Simulation summary

According to optB88-vdW, a (100) slab of BaNi2Si (about 10 Å thick, with strontium in place of the outermost barium) has a density of electronic states g(E) within roughly 0.2 eV on either side of the Fermi level of 0.551 states/eV per atom.
At the HSE12s level, Pd substituting for Cu (PdCu) in a sheet of Cu2SnCl6 (substitution level 1/8) (remark: doubtful) shows a VBM depth below vacuum of 6.47 eV.
At the r²SCAN level, the (10-10) surface of Ag2CrO2 in P-3m1 (5.0 Å film) shows a net magnetization of 0.53 μB/atom.
At the PBEsol level, monoclinic ScAlTaNbO8 in Cm shows an E_form of -3.08 eV per atom.
According to LAK, a neutral Au vacancy in CaAuAs in P31m (27-atom cell, from the pure elements) (remark: doubtful: it includes the strain energy of another functional's geometry) has a ΔE_f of 0.20 eV.
At the HSE06 level, a neutral Cu vacancy (VCu) in cubic ScCoCuSn in F-43m (32 atoms/cell) shows a spin polarization near E_F of -30.66 %, a total spin magnetic moment of the cell of 12.76 μB and a largest on-site spin moment of 1.927 μB.
At the r²SCAN level, the trigonal TlPtAsO6(11-20) surface in P312 (10.2 Å thick) shows an electron affinity (EA) of 6.70 eV.
At the rVV10 level, monoclinic Pt4SSe4Te3 in Pm shows a density of electronic states g(E) within roughly 0.4 eV on either side of the Fermi level of 0.344 states/eV per atom.
At the PBEsol level, Pd5Se4 in P21/c shows a density of electronic states g(E) within roughly 0.4 eV on either side of the Fermi level of 0.437 states/eV per atom.
According to r²SCAN, Ba2Sr2HfTiS8 in Amm2 has an average volume per atom of 25.6 A^3/atom.
At the HSE06 level, a neutral Zn-on-Al antisite defect (ZnAl) in rhombohedral Zn2InAl3O8 in R-3m (28-atom supercell, elemental reference states) (remark: doubtful: it includes the strain energy of another functional's geometry) shows a ΔE_f of 6.66 eV.
According to r²SCAN, a neutral Se-on-S antisite defect (SeS) (site 1 of 4) in monoclinic Sn4S6SeTe in Cm (24-atom supercell, elemental reference states) has a ΔE_f of 0.10 eV.